Calculated properties

According to ωB97M-V//r2SCAN+rVV10, Mo(CO)6 adsorbed on a full inhibitor layer of (dimethylamino)trimethylsilane (bound by SiMe3(NMe2) + H* → SiC3H9* + C2H7N; 2.7 per nm²), less one molecule per cell, on amorphous Al$_{2}$O$_{3}$ surface bearing 7.2 OH groups per nm² (1.11 nm² supercell) (remark: not checked against measurements; one patch of a glass that a learned potential made; the slab has a lower form) has an adsorption energy for molecular (undissociated) adsorption, negative if favourable of -0.75 eV.
At the optB88-vdW//rev-vdW-DF2 level, the surface reaction SiH$_{2}$F$_{2}$* → SiHF$_{2}$* + H* on the Ni-terminated δ-Ni$_{2}$Si(100) surface (axes b < a < c) (remark: not checked against measurements) shows a ΔE$_{rxn}$ (species adsorbed separately) of 0.07 eV.
At the PBEsol level, the polar Pca2₁ phase of ZrO$_{2}$ with 9.38 cat.% Ge (0 GPa, Zr$_{29}$Ge$_{3}$O$_{64}$ quasirandom supercell, single configuration, single domain, 1-axis on the long axis, 3-axis on the polarization vector as defined from cubic fluorite) (remark: not checked against measurements) shows a d33,f piezo coefficient of a clamped thin film (c-axis direction) of -4.92 pm/V.
According to DD-RSH-CAM, a Co interstitial (Co$_{i}$) in rutile (TiO$_{2}$) (remark: a lower state may be missing; a charge may not be stable; a further charge may be stable; this method missed its lab check) has a highest thermodynamically stable charge state of 4 e.